DFT results

r²SCAN run on amorphous alumina with an AgBa overlayer (remark: a learned potential made the glass) finished: work function of the parted electrode = 2.35 eV, unrelaxed work of separation = 2.03 J/m²
r²SCAN run on CoZr on amorphous ZrO2 (remark: a learned potential made the glass) finished: work function of the parted electrode = 3.49 eV, unrelaxed work of separation = 3.65 J/m²
r²SCAN run on amorphous hafnium silicate with a TlZr overlayer (remark: a learned potential made the glass) finished: work function of the parted electrode = 3.69 eV, unrelaxed work of separation = 0.783 J/m²
r²SCAN run on AuMo on amorphous ZrO2 (remark: a learned potential made the glass) finished: work function of the parted electrode = 4.48 eV, unrelaxed work of separation = 1.35 J/m²
r²SCAN run on amorphous zirconia with a Rh₃Cu overlayer (remark: a learned potential made the glass) finished: work function of the parted electrode = 4.62 eV, unrelaxed work of separation = 1.59 J/m²
r²SCAN run on amorphous hafnium oxide with an InTi overlayer (remark: a learned potential made the glass) finished: work function of the parted electrode = 3.67 eV, unrelaxed work of separation = 1.81 J/m²
r²SCAN run on amorphous hafnium oxide with a calcium overlayer (remark: a learned potential made the glass) finished: work function of the parted electrode = 2.87 eV
r²SCAN run on amorphous hafnium silicate with an In₃Hf overlayer (remark: a learned potential made the glass) finished: work function of the parted electrode = 4.02 eV, unrelaxed work of separation = 0.446 J/m²
r²SCAN run on HfMn on amorphous ZrO2 (remark: a learned potential made the glass) finished: work function of the parted electrode = 3.61 eV, unrelaxed work of separation = 3.88 J/m²
r²SCAN run on V3Pd on amorphous ZrO2 (remark: a learned potential made the glass) finished: work function of the parted electrode = 4.01 eV, unrelaxed work of separation = 3.17 J/m²
r²SCAN run on amorphous hafnium silicate with a CrRu overlayer (remark: a learned potential made the glass) finished: work function of the parted electrode = 4.20 eV, unrelaxed work of separation = 1.42 J/m²
r²SCAN run on GaHf on amorphous ZrO2 (remark: a learned potential made the glass) finished: work function of the parted electrode = 3.78 eV, unrelaxed work of separation = 2.67 J/m²
r²SCAN run on amorphous zirconia with a NbY overlayer (remark: a learned potential made the glass) finished: work function of the parted electrode = 3.10 eV, unrelaxed work of separation = 4.16 J/m²
r²SCAN run on amorphous zirconia with a Zr₃Cu overlayer (remark: a learned potential made the glass) finished: work function of the parted electrode = 3.49 eV, unrelaxed work of separation = 3.79 J/m²
r²SCAN run on Lu3Au on amorphous HfO2 (remark: a learned potential made the glass) finished: work function of the parted electrode = 3.17 eV, unrelaxed work of separation = 3.84 J/m²
r²SCAN run on amorphous zirconia with a Ta₃In overlayer (remark: a learned potential made the glass) finished: work function of the parted electrode = 4.05 eV, unrelaxed work of separation = 1.62 J/m²
r²SCAN run on Ca3Zr on amorphous ZrO2 (remark: a learned potential made the glass) finished: work function of the parted electrode = 2.88 eV
r²SCAN run on amorphous hafnium oxide with a CoIr overlayer (remark: a learned potential made the glass) finished: work function of the parted electrode = 4.80 eV, unrelaxed work of separation = 2.29 J/m²
r²SCAN run on Ca3V on amorphous HfO2 (remark: a learned potential made the glass) finished: work function of the parted electrode = 2.90 eV
r²SCAN run on amorphous zirconia with a Mn₃Pd overlayer (remark: a learned potential made the glass) finished: work function of the parted electrode = 4.35 eV, unrelaxed work of separation = 1.83 J/m²
r²SCAN run on amorphous zirconia with an Au₃Ca overlayer (remark: a learned potential made the glass) finished: work function of the parted electrode = 2.91 eV, unrelaxed work of separation = 1.68 J/m²
r²SCAN run on amorphous hafnium silicate with a Sr₃Co overlayer (remark: a learned potential made the glass) finished: work function of the parted electrode = 2.54 eV
r²SCAN run on amorphous alumina with a Zr₃Bi overlayer (remark: a learned potential made the glass) finished: work function of the parted electrode = 3.61 eV, unrelaxed work of separation = 1.29 J/m²
r²SCAN run on AgMg on amorphous HfO2 (remark: a learned potential made the glass) finished: work function of the parted electrode = 3.50 eV, unrelaxed work of separation = 1.96 J/m²
r²SCAN run on amorphous zirconia with a Re₃Pt overlayer (remark: a learned potential made the glass) finished: work function of the parted electrode = 4.73 eV, unrelaxed work of separation = 2.34 J/m²
r²SCAN run on amorphous alumina with a Ti₃Sc overlayer (remark: a learned potential made the glass) finished: work function of the parted electrode = 3.20 eV, unrelaxed work of separation = 4.15 J/m²
r²SCAN run on amorphous hafnium oxide with a La₃Co overlayer (remark: a learned potential made the glass) finished: work function of the parted electrode = 2.67 eV
r²SCAN run on amorphous hafnium oxide with a ScZr overlayer (remark: a learned potential made the glass) finished: work function of the parted electrode = 3.19 eV, unrelaxed work of separation = 3.98 J/m²
r²SCAN run on amorphous zirconia with a Ga₃Al overlayer (remark: a learned potential made the glass) finished: work function of the parted electrode = 4.12 eV, unrelaxed work of separation = 1.35 J/m²
r²SCAN run on amorphous alumina with a NbNi overlayer (remark: a learned potential made the glass) finished: work function of the parted electrode = 4.01 eV, unrelaxed work of separation = 2.23 J/m²
r²SCAN run on GaSc on amorphous HfO2 (remark: a learned potential made the glass) finished: work function of the parted electrode = 3.04 eV, unrelaxed work of separation = 3.13 J/m²
r²SCAN run on Nb3Zr on amorphous HfO2 (remark: a learned potential made the glass) finished: work function of the parted electrode = 3.65 eV, unrelaxed work of separation = 3.15 J/m²